Within DFT-LDA, As2SSe2 (R-3m) is found to have a volume of 21.0 Å^3/atom.